Computed values

Crystal & Space group & System & Theory & Result \\
\hline
CoLuPO & P4/nmm & -1.5% biaxial strain in the (001) plane & DFT-r2SCAN & lowest optical phonon frequency at Γ (imaginary shown as negative) 69.39 cm⁻¹ \\
Ag$_{4}$ScZr$_{3}$ & I4mm & - & MACE-MPA-0 (machine-learned potential) & lowest optical phonon frequency at Γ (imaginary shown as negative) 59.60 cm⁻¹ \\
RhRbTe$_{2}$ & P$\bar{3}$m1 & - & PET-MAD-S 1.6 (machine-learned potential) & lowest optical phonon frequency at Γ (imaginary shown as negative) 69.74 cm⁻¹; lattice thermal conductivity at room temperature, averaged over x, y and z 4.066 W/m·K; in-plane (⊥ c) lattice thermal conductivity at room temperature 5.176 W/m·K; κ$_{L}$ along the c axis at room temperature 1.846 W/m·K; average lattice thermal conductivity of the isotopically pure crystal at room temperature 4.125 W/m·K \\
MgV2Br6 & C2/m & on the lattice of MgV2Cl6 & r²SCAN+D3(BJ) & lowest optical phonon frequency at Γ (imaginary shown as negative) 68.26 cm⁻¹ \\
TaW$_{3}$ & Pmm2 & - & DFT-PBEsol & lowest optical phonon frequency at Γ (imaginary shown as negative) 99.06 cm⁻¹; electron-phonon coupling strength λ 0.580; electronic mean free path at room temperature 3.948 nm \\
Sn$_{2}$Ta$_{2}$S$_{7}$Se & P3m1 & +1.5% uniaxial strain along [11-20] & rVV10 & lowest optical phonon frequency at Γ (imaginary shown as negative) 17.66 cm⁻¹ \\
MgLaNi2Bi2 & P-3m1 & - & PET-OMat-S (machine-learned potential) & lowest optical phonon frequency at Γ (imaginary shown as negative) 53.04 cm⁻¹ \\
BiLi$_{4}$K$_{2}$As & Pmm2 & - & PET-MAD-S 1.6 (machine-learned potential) & lowest optical phonon frequency at Γ (imaginary shown as negative) 71.37 cm⁻¹ \\
RbSiH$_{2}$ & C2 & - & DFT-r2SCAN & lowest optical phonon frequency at Γ (imaginary shown as negative) 56.66 cm⁻¹; one-third of the trace of the high-frequency dielectric tensor 3.180; isotropically averaged refractive index n(λ → ∞) 1.783 \\
Sr$_{2}$SiSe$_{5}$ & Cm & on the lattice of Ba2SiSe5 & SevenNet-l3i5 (machine-learned potential) & lowest optical phonon frequency at Γ (imaginary shown as negative) 32.71 cm⁻¹ \\
Cu$_{2}$Y$_{2}$Mg$_{2}$As$_{3}$P & Cm & - & DFT-PBEsol & lowest optical phonon frequency at Γ (imaginary shown as negative) 58.76 cm⁻¹ \\
SrCa3Ge4 & Cm & -2% uniaxial strain along [100] & DFT-r2SCAN & lowest optical phonon frequency at Γ (imaginary shown as negative) 92.40 cm⁻¹ \\
GaZrSc$_{2}$C & P4/mmm & - & PET-OMat-S (machine-learned potential) & lowest optical phonon frequency at Γ (imaginary shown as negative) 129.9 cm⁻¹ \\
AgNiY & Cmcm & - & DFT-PBEsol & lowest optical phonon frequency at Γ (imaginary shown as negative) 92.91 cm⁻¹; electron-phonon coupling strength λ 0.279; electronic mean free path at room temperature 6.931 nm \\
InGaSrS$_{4}$ & P4/nbm & - & MACE-MPA-0 (machine-learned potential) & lowest optical phonon frequency at Γ (imaginary shown as negative) 39.31 cm⁻¹ \\
PdBaN & P4$_{2}$/mmc & - & DFT-PBEsol & lowest optical phonon frequency at Γ (imaginary shown as negative) 70.47 cm⁻¹ \\